DFT results

RhAuZn6 intermetallic (space group Fmmm) | r2SCAN meta-GGA | electrons per atom (filled shells, Rh 4d) 8.8 | band centre from the Fermi level (filled shells, Rh 4d) -2.26 eV | electrons per atom (filled shells, Au 5d) 9.7 | band centre from the Fermi level (filled shells, Au 5d) -5.46 eV | electrons per atom (filled shells, Zn 3d) 10 | band centre from the Fermi level (filled shells, Zn 3d) -7.76 eV
YMnGeO5 (space group P-1) | r²SCAN+U | mean Bader basin volume (Y) 12.4 Å³ | mean Bader basin volume (Mn) 8.0 Å³ | mean Bader basin volume (Ge) 7.7 Å³ | mean Bader basin volume (O) 13.3 Å³